Calculated properties

- W2AlInSe8 (Cm): r²SCAN-L (remark: doubtful: it includes the strain energy of another functional's geometry) formation energy -0.43 eV per atom